Calculated properties

Q: What does DFT (PBEsol) give for Cd5Se2Te3 [I-4m2] (pressurized to 1 GPa)?
A: The mean electron effective mass is 0.06 m_e.